compound	space group	theory	first-neighbor distance r(B–O) [Å]	first-neighbor distance r(Yb–O) [Å]	first-neighbor distance r(K–O) [Å]
K<sub>3</sub>Yb(BO<sub>3</sub>)<sub>2</sub>	#58	DFT-r2SCAN	1.38	2.23	2.72